First-principles data

Cu₄Pt₄Au in Imm2; PET-OMAD-S (machine-learned potential); formation energy per atom -0.08 eV per atom
Ta₃Nb₄Co₆ in R3̄m; DFT (PBEsol); density of states N(E) averaged over approximately EF ± 0.4 eV 1.035 states/eV per atom; Hill-averaged shear modulus GH 112.6 GPa; polycrystalline Young's modulus (Hill) 291.9 GPa; C11 414.3 GPa; C12 137.4 GPa; C13 161.5 GPa
Pd₃In₇ in Im3̄m, Hf_In (7-fold site), 1-in-28 replacement; DFT (r2SCAN); density of states N(E) averaged over approximately EF ± 0.4 eV 0.245 states/eV per atom
LiNb₃O₈ in P2₁/m, Cd_Li, 1-in-4 replacement; DFT (r2SCAN); unit-cell parameter a 3.816 Å; b-axis length 8.877 Å; c 10.64 Å; mean dopant–neighbour distance over the 3 closest atoms 2.044 Å; relative change in volume per atom 2.249 %
Ca₂SnTe₃ in Immm; PET-OMat-S (machine-learned potential); Hill-averaged shear modulus GH 22.08 GPa; polycrystalline Young's modulus (Hill) 55.44 GPa; Hill-averaged Poisson ratio 0.255; polycrystalline longitudinal sound velocity 3.716 km s⁻¹; S-wave velocity of the polycrystalline material 2.130 km s⁻¹; elastic-constant Debye temperature TD 219.5 K
MnFe₂Ge, film with its surfaces parallel to the (110) planes, thickness ≈ 8 Å; DFT (r2SCAN); work function 4.68 eV
Fr2MoOCl5 in I4mm, (100) surface, 7.3 Å film; DFT (r2SCAN); maximum site-projected spin moment 0.480 μB
ZrNbGa in P4/nmm; DFT (PBEsol); formation energy per atom -0.47 eV per atom
La₂PtGe₃ in Pmm2, Ca_La (next to 8 Ge and 4 Pt), 1-in-8 replacement; WC; density of states N(E) averaged over approximately EF ± 0.4 eV 0.460 states/eV per atom
Hf₄AuZnC₂ in P6̄m2, (112̄0)-oriented surface, film 8.1 angstroms in thickness; PET-OMAD-S (machine-learned potential); surface energy σ 2.07 J/m^2
PdCd in P4/mmm; DFT (PBEsol); formation energy per atom -0.41 eV per atom
CaPdRhGeP in C2; DFT (r2SCAN); density 6.835 g/cm³; mean nearest-neighbour distance 2.549 Å; mean Rh–neighbor distance (4 nearest neighbors) 2.453 Å; mean Pd–neighbor distance (4 nearest neighbors) 2.453 Å
HfZrCS in P63mc; r2SCAN+SOC; density of states N(E) averaged over approximately EF ± 0.4 eV 0.211 states/eV per atom
Ti₃W₂Zn in P4/mmm, (1 1 0)-oriented surface, film 9.0 angstroms in thickness; rev-vdW-DF2 (remark: doubtful: it includes the strain energy of another functional's geometry); surface energy σ 2.43 J/m^2
HfSnSSe3 in Pm, sheet, 3 layers; rVV10; work function 6.05 eV
La₃Fe₂N₃P₂ in I4/mmm, (1 0 0)-oriented surface, film 7.5 angstroms in thickness; DFT-LDA (remark: doubtful: it includes the strain energy of another functional's geometry); surface energy σ 1.96 J/m^2
Sn₃GeSi₂ in Cm, neutral Ge_Sn (next to 1 Ge and 3 Sn), 36-atom supercell, elemental reference states; r2SCAN+SOC (remark: doubtful: it includes the strain energy of another functional's geometry); formation enthalpy -0.01 eV
MoTe₂ in P6̄m2, atomically thin sheet, 3-layer stack; rVV10 (remark: doubtful); ionization potential (IP) 4.95 eV [measured: MoTe2 (P63/mmc): ionisation energy = 4.9 eV ((0001) face, photoemission)]
monoclinic ZrO₂ in P2₁/c, (1 1 0)-oriented surface, film 3.6 angstroms in thickness; r2SCAN+D3(BJ)-ATM; surface energy σ 1.34 J/m^2 [measured: ZrO2 (monoclinic, P21/c): mean surface energy = 3.4 J/m² (surface enthalpy, anhydrous surface, averaged over facets, calorimetry on nanoparticles)]
WMoSe₂Te₂, neutral V_Te in a sheet, 36 atoms/cell; DFT (PBEsol) (remark: doubtful); ionization potential (IP) 5.04 eV
In₄AlN₅ in I4̄m2, C_N (site 3 of 3), 1-in-25 replacement; DFT (PBEsol); substitutional energy 3.74 eV
Fe5Ir in P4/mmm; PET-OMat-S (machine-learned potential); formation energy per atom -0.02 eV per atom
CaSe2O5 in C2/c; BEEF-vdW; harmonic mean of the directional hole effective masses 3.830 m_e
Ti₅MoZn₄ in P4/mmm, neutral V_Ti (site 3 of 3), 40-atom supercell, elemental reference states; hybrid DFT (HSE06) (remark: doubtful: it includes the strain energy of another functional's geometry); formation enthalpy 3.57 eV
KAg₂VO₄ in I4̄2m; hybrid DFT (HSE06); unit-cell parameter a 5.831 Å; c 7.438 Å; density 4.856 g/cm³; mean nearest-neighbour distance 2.015 Å; minimum nearest-neighbour distance 1.711 Å
Pt₃In₈Ga in Pm3̄m; r2SCAN+SOC (remark: doubtful: it includes the strain energy of another functional's geometry); formation energy per atom -0.46 eV per atom
Cs₃AuGe₄ in Pmmn, (1 0 0)-oriented surface, film 7.1 angstroms in thickness; DFT (PBEsol); electron affinity 1.56 eV
SnGeSiO₆ in P312, neutral Oᵢ, 27-atom supercell, elemental reference states; DFT-LDA (remark: doubtful: it includes the strain energy of another functional's geometry); formation enthalpy 3.14 eV
CaNbRh₂ in P4/mmm, (1 1 0)-oriented surface, film 4.4 angstroms in thickness; DFT (PBEsol); work function 3.59 eV
ZrTi₃V₂C₆ in C2/m, (1 1 0)-oriented surface, film 8.7 angstroms in thickness; GAM; density of states N(E) averaged over approximately EF ± 0.2 eV 0.386 states/eV per atom
YNi₂Ge, film with its surfaces parallel to the (101̄0) planes, ~10 Å thick, indexed on the ordered crystal's axes, outermost Ni replaced by Co; hybrid DFT (HSE06); density of states N(E) averaged over approximately EF ± 0.2 eV 0.373 states/eV per atom; spin polarization near EF -6.80 %; maximum site-projected spin moment 1.913 μB
Mg₂ZnO₃, film with its surfaces parallel to the (001) planes, approximately 13 Å thick, {100} in cubic notation; DFT (PBEsol); electron affinity 3.54 eV